DFT results

WSnSe$_4$ (P$\bar{6}$m2, hexagonal) / DFT (LDA) / formation energy -0.20 eV per atom
YScGaN$_3$ (Cmmm, orthorhombic) / DFT (LDA) / computed smallest direct gap 0.407 eV